First-principles data

β-hafnium molybdate by derived from the RPA on formation and cohesion (on r²SCAN's orbitals) -> random-phase approximation (RPA) formation energy E_f normalized per O atom -3.30 eV
Ba3Sc2O7 (I4/mmm) by derived from the RPA on formation and cohesion (on r²SCAN's orbitals) -> random-phase approximation (RPA) formation energy E_f normalized per O atom -5.21 eV
MgZrO3 (R-3) by derived from the RPA on formation and cohesion (on r²SCAN's orbitals) -> random-phase approximation (RPA) formation energy E_f normalized per O atom -5.60 eV
ZrGeO4 (I41/a) by derived from the RPA on formation and cohesion (on r²SCAN's orbitals) -> random-phase approximation (RPA) formation energy E_f normalized per O atom -4.24 eV